When nitrogen-site selenium in Z-phase NbCrN (1-in-8 replacement) is calculated with DFT-PBEsol, the ΔE_sub is 4.54 eV.
When the (010) facet of F4 Hg1 Na2 in C2/m (film thickness 5.1 Å) is calculated with BEEF-vdW, the E_vac − E_CBM is 4.27 eV.
When the (010) surface of BaAgBiTe3 in P21/m (6.8 Å film) is calculated with r2SCAN+rVV10, the VBM depth below vacuum is 4.60 eV.
When copper-site indium in triclinic copper(II) tungstate in P-1 (1-in-4 replacement) is calculated with DFT-HSE06 (remark: not the ground state; doubtful), the calculated maximum gap around the Fermi energy is 0.859 eV. In experiments on undoped CuWO4 (P-1), the band gap is 2.3 eV.